Computed values

Task: estimate the r²SCAN result for orthorhombic B4 Ba1 Be4 O21 Si4 Sr2 [#31].
Answer: electronic permittivity 2.93, lowest optical vibration at Γ 39 cm⁻¹, highest vibration at Γ, with the longitudinal shift 1317 cm⁻¹ and mean frequency of the polar vibrations 141 cm⁻¹

Q: What does r2SCAN+U give for monoclinic O7 Ti1 V2 [#9]?
A: The electronic permittivity is 4.81.

Task: estimate the r²SCAN result for hexagonal La1 O3 Tl1 [#185].
Answer: electronic permittivity 4.90, lowest optical vibration at Γ 52 cm⁻¹ and highest vibration at Γ, with the longitudinal shift 581 cm⁻¹

Q: What does PBE0 give for rhombohedral tricalcium silicate?
A: The electronic permittivity is 2.89, the lowest optical vibration at Γ is 76 cm⁻¹ and the highest vibration at Γ, with the longitudinal shift is 1003 cm⁻¹.